First-principles data

HSE06 on r2SCAN geometries predicts that an In atom (bonded to 5 O; 3.90 Å from the defect) at interstitial H (charge +1; as a hydroxyl; nearest metals In at 2.6 Å, In at 2.6 Å, In at 2.6 Å, In at 3.1 Å and In at 3.5 Å) in amorphous In2O3 (remark: such values missed their lab check, which had only other elements; a learned potential made the glass) has a QCC C_Q for In-115 of 276 MHz.

transition-state theory on r2SCAN+rVV10 (no better than guessing on published processes) gives the initial uptake of RuO4 after the inhibitor pyrrole (100 Pa; a full layer wherever it stays) on bare Cu(111) vs. methylated a-SiO2 as a SiOCH model (2.8 nm⁻² Si-CH3, 1.4 nm⁻² OH) (precursor pressure at the surface 10 Pa) (remark: this method missed its lab check on sticking probabilities; first steps on ideal surfaces, not a film's selectivity; one patch of a glass that a learned potential made; the slab may have a lower form; this approach missed its lab check on selectivity; uptake on Cu(111) is rough; uptake on SiOCH may be too low) a log10 of the uptake selectivity for Cu(111) over SiOCH (ratio of rates) at 150 °C of 13.2, a log10 of the uptake selectivity for Cu(111) over SiOCH (ratio of rates) at 250 °C of 11.5 and a log10 of the uptake selectivity for Cu(111) over SiOCH (ratio of rates) at 350 °C of 10.2.

r2SCAN+rVV10//rev-vdW-DF2 predicts that Ti(NH2)I2* → Ti(HI)(NH)I* on N/Ti-terminated TiN(100) (remark: this method puts whole depositions too far uphill) has a ΔE_r (each adsorbed species calculated separately) of 2.39 eV.

PBEsol on r2SCAN+rVV10 geometries predicts that a substrate-free HfO2 film with a thickness of 8 cation layers, cut parallel to the (011) plane of the polar Pca21 crystal (in-plane lattice biaxially strained by +1.5%, c is the polar axis, negative face decorated with H⁺ and positive face with OH⁻, each at 1 per 38 Å²) (remark: not checked against measurements; sensitive to the arrangement of H) has a ΔE_vac (P+ surface minus P− surface) of 1.41 eV.